DFT results

formula	symmetry	case	method	result
Zr2PdGa	P4/mmm	-	DFT-PBEsol	basal-plane ρλ 11.09 10⁻¹⁶ Ω m²; ρλ along the c-axis 19.95 10⁻¹⁶ Ω m²; polycrystalline Poisson's ratio ν (Hill average) 0.332; longitudinal sound velocity vl (polycrystalline) 4.858 km/s; polycrystalline transverse sound velocity 2.437 km/s; Debye temperature (elastic) 311.4 K
La2Ni2GaAs	P-6m2	-	DFT-PBEsol	basal-plane ρλ 16.12 10⁻¹⁶ Ω m²; ρλ along the c-axis 22.02 10⁻¹⁶ Ω m²; polycrystalline Poisson's ratio ν (Hill average) 0.435; longitudinal sound velocity vl (polycrystalline) 3.872 km/s; polycrystalline transverse sound velocity 1.310 km/s; Debye temperature (elastic) 162.3 K
L10 VPt	-	-	DFT-r2SCAN	basal-plane ρλ 8.078 10⁻¹⁶ Ω m²; ρλ along the c-axis 10.44 10⁻¹⁶ Ω m²
α-Ca	-	uniaxially strained by +1.5% along [111]	SCAN	basal-plane ρλ 12.28 10⁻¹⁶ Ω m²; ρλ along the c-axis 13.30 10⁻¹⁶ Ω m²
WRuNi2	I-4m2	-	SG4	basal-plane ρλ 11.47 10⁻¹⁶ Ω m²; ρλ along the c-axis 7.802 10⁻¹⁶ Ω m²
Cu2InGa	P4/mmm	on the lattice of Ir2InGa	DFT-r2SCAN	basal-plane ρλ 8.601 10⁻¹⁶ Ω m²; ρλ along the c-axis 6.990 10⁻¹⁶ Ω m²
Ba2Al3Ag	R-3m	-	DFT-PBEsol	basal-plane ρλ 20.47 10⁻¹⁶ Ω m²; ρλ along the c-axis 14.74 10⁻¹⁶ Ω m²; polycrystalline Poisson's ratio ν (Hill average) 0.234; longitudinal sound velocity vl (polycrystalline) 4.104 km/s; polycrystalline transverse sound velocity 2.417 km/s; Debye temperature (elastic) 274.2 K
MgAu3	I4/mmm	same cell size and shape as TiAu3	DFT-PBEsol	basal-plane ρλ 9.337 10⁻¹⁶ Ω m²; ρλ along the c-axis 8.723 10⁻¹⁶ Ω m²
MgTi2C	R3m	-	DFT-r2SCAN	basal-plane ρλ 11.68 10⁻¹⁶ Ω m²; ρλ along the c-axis 29.59 10⁻¹⁶ Ω m²
AuSb	P63/mmc	-	DFT-r2SCAN	basal-plane ρλ 9.983 10⁻¹⁶ Ω m²; ρλ along the c-axis 8.413 10⁻¹⁶ Ω m²
Zr4Al	I4/m	-	DFT-PBEsol	basal-plane ρλ 12.80 10⁻¹⁶ Ω m²; ρλ along the c-axis 9.250 10⁻¹⁶ Ω m²; polycrystalline Poisson's ratio ν (Hill average) 0.338; longitudinal sound velocity vl (polycrystalline) 4.895 km/s; polycrystalline transverse sound velocity 2.419 km/s; Debye temperature (elastic) 293.6 K
RuIrGe2	P4/mmm	-	DFT-r2SCAN	basal-plane ρλ 8.566 10⁻¹⁶ Ω m²; ρλ along the c-axis 10.79 10⁻¹⁶ Ω m²
Ti2GaC	R3m	-	DFT-r2SCAN	basal-plane ρλ 13.01 10⁻¹⁶ Ω m²; ρλ along the c-axis 125.4 10⁻¹⁶ Ω m²
TaInS2	P-6m2	+1.2% uniaxial strain along [0001]	DFT-PBEsol	basal-plane ρλ 19.19 10⁻¹⁶ Ω m²; ρλ along the c-axis 34.00 10⁻¹⁶ Ω m²; total energy per atom referenced to zero strain 1.337 meV atom⁻¹; uniaxial tensile stress (negative in compression) 1.613 GPa
PtAl3	P-3m1	same cell size and shape as CuAl3	DFT-r2SCAN	basal-plane ρλ 9.199 10⁻¹⁶ Ω m²; ρλ along the c-axis 6.750 10⁻¹⁶ Ω m²
CdSc2O	R3m	on the lattice of MgSc2O	DFT-r2SCAN	basal-plane ρλ 13.37 10⁻¹⁶ Ω m²; ρλ along the c-axis 43.65 10⁻¹⁶ Ω m²
CaRhZn2	R3m	same cell size and shape as CaAgZn2	DFT-PBEsol	basal-plane ρλ 10.82 10⁻¹⁶ Ω m²; ρλ along the c-axis 23.00 10⁻¹⁶ Ω m²
PtCuAl2	I4/mmm	-	DFT-r2SCAN	basal-plane ρλ 10.79 10⁻¹⁶ Ω m²; ρλ along the c-axis 10.56 10⁻¹⁶ Ω m²
BaAu3	R-3m	-	DFT-PBEsol	basal-plane ρλ 15.13 10⁻¹⁶ Ω m²; ρλ along the c-axis 85.98 10⁻¹⁶ Ω m²; polycrystalline Poisson's ratio ν (Hill average) 0.349; longitudinal sound velocity vl (polycrystalline) 2.724 km/s; polycrystalline transverse sound velocity 1.311 km/s; Debye temperature (elastic) 149.3 K
CaRu2SiP	I4mm	-	DFT-PBEsol	basal-plane ρλ 15.69 10⁻¹⁶ Ω m²; ρλ along the c-axis 11.16 10⁻¹⁶ Ω m²; polycrystalline Poisson's ratio ν (Hill average) 0.244; longitudinal sound velocity vl (polycrystalline) 6.310 km/s; polycrystalline transverse sound velocity 3.672 km/s; Debye temperature (elastic) 481.1 K
Sc2SbS	P-6m2	-	DFT-r2SCAN	basal-plane ρλ 19.38 10⁻¹⁶ Ω m²; ρλ along the c-axis 25.11 10⁻¹⁶ Ω m²
Zr2Nb	I4/mmm	same cell size and shape as Ta2Nb	DFT-PBEsol	basal-plane ρλ 4.252 10⁻¹⁶ Ω m²; ρλ along the c-axis 6.698 10⁻¹⁶ Ω m²
SrMgHfPt2	I-4m2	-	DFT-PBEsol	basal-plane ρλ 15.74 10⁻¹⁶ Ω m²; ρλ along the c-axis 21.36 10⁻¹⁶ Ω m²; polycrystalline Poisson's ratio ν (Hill average) 0.363; longitudinal sound velocity vl (polycrystalline) 3.568 km/s; polycrystalline transverse sound velocity 1.656 km/s; Debye temperature (elastic) 198.1 K
NiAs-type TiAs	-	2 GPa	DFT-PBEsol	basal-plane ρλ 16.70 10⁻¹⁶ Ω m²; ρλ along the c-axis 8.937 10⁻¹⁶ Ω m²